* MnB2 in P6/mmm, uniaxial ε_[0001] = +2.4%, ε⊥ = 0: DFT (LDA) total magnetic moment per atom 0.00 Bohr magnetons per atom; vs measured: unstrained MnB2 (P6/mmm): saturation moment per atom = 0.19 μB (per Mn atom, corrected for Mn3B4 impurity)
* Gd2CN2O2 in P-3m1, +1.5% biaxial strain in the (0001) plane, other dimensions held: DFT-HSE06 total magnetic moment per atom 2.00 Bohr magnetons per atom
* ZrVSe4 in P2/m: OFR2 total magnetic moment per atom 0.19 Bohr magnetons per atom
* NpN in P63mc: DFT-HSE06 total magnetic moment per atom 2.00 Bohr magnetons per atom; vs measured: NpN (NaCl type, Fm-3m): saturation moment per atom = 0.7 μB (extrapolated to 0 K)
* MnPd2 in Pnma: DFT-r2SCAN total magnetic moment per atom 0.00 Bohr magnetons per atom
* Fe5Pb in Cmmm: DFT-r2SCAN total magnetic moment per atom 2.29 Bohr magnetons per atom
* Rh2MnIn in P4/mmm: vdW-DF2 total magnetic moment per atom 1.11 Bohr magnetons per atom
* IrPt4Ag3 in P3m1, +0.5% biaxial strain in the (0001) plane: DFT-r2SCAN (remark: doubtful) total magnetic moment per atom 0.15 Bohr magnetons per atom
* stannite-type CuMn2InSe4 in I-42m: DFT-HSE06 total magnetic moment per atom 0.00 Bohr magnetons per atom
* Cu2GaFeO4 in P-6m2, shear strain of +0.75% between the [1-100] and [0001] directions: DFT-r2SCAN total magnetic moment per atom 0.62 Bohr magnetons per atom
* Li2PbMnCl6 in P-1, spins up-up-down: DFT-PBEsol total magnetic moment per atom 0.17 Bohr magnetons per atom
* Fe7Pd9 in I4/mmm, (110) plane strained biaxially by +1%, remaining dimensions unchanged: DFT-r2SCAN (remark: not the ground state) total magnetic moment per atom 0.28 Bohr magnetons per atom